## Mg2Al2CdS6 (space group C2/m)
SCAN results
directional harmonic mean hole mass ⟨1/mh*⟩⁻¹: 0.669 mₑ

## C7H8Cl2O4 (space group C2)
DFT-LDA results
remark: doubtful
directional harmonic mean hole mass ⟨1/mh*⟩⁻¹: 7.944 mₑ

## Cd6BeTe7 (space group R3m)
GGA-PBEsol results
directional harmonic mean hole mass ⟨1/mh*⟩⁻¹: 0.188 mₑ

## C16H8F6O6S2 (space group P-1), at 1 GPa
r²SCAN+rVV10 results
remark: doubtful
directional harmonic mean hole mass ⟨1/mh*⟩⁻¹: 2.810 mₑ

## InVO4 (space group Cmcm)
AM05 results
remark: doubtful
directional harmonic mean hole mass ⟨1/mh*⟩⁻¹: 1.992 mₑ

## GaNF (space group C2/m)
r²SCAN+rVV10 results
directional harmonic mean hole mass ⟨1/mh*⟩⁻¹: 2.235 mₑ

## BaSrCl4 (space group P4/mmm), +2.4% biaxial strain in the (110) plane
PBEsol+D3 results
directional harmonic mean hole mass ⟨1/mh*⟩⁻¹: 1.025 mₑ
strain-induced change in total energy: 6.152 meV atom⁻¹
average in-plane stress (tensile positive): 1.710 GPa

## Cd4Mg2SeTe5 (space group Cm), in the Hg4Mg2SeTe5 lattice
N12 results
directional harmonic mean hole mass ⟨1/mh*⟩⁻¹: 0.233 mₑ

## In3Al3P4As2 (space group P3m1), +1% biaxial strain in the (0001) plane
MS0 results
directional harmonic mean hole mass ⟨1/mh*⟩⁻¹: 0.273 mₑ
strain-induced change in total energy: 2.199 meV atom⁻¹
average in-plane stress (tensile positive): 1.569 GPa

## Zn2Cd2SSe3 (space group P-421m)
DFT-LDA results
directional harmonic mean hole mass ⟨1/mh*⟩⁻¹: 0.197 mₑ

## Rb2AgNbO4 (space group I-42m)
vdW-DF2 results
directional harmonic mean hole mass ⟨1/mh*⟩⁻¹: 2.207 mₑ

## InGaP2 (space group P3m1), +0.75% biaxial strain parallel to (0001)
r²SCAN results
directional harmonic mean hole mass ⟨1/mh*⟩⁻¹: 0.234 mₑ
strain-induced change in total energy: 1.268 meV atom⁻¹
average in-plane stress (tensile positive): 1.230 GPa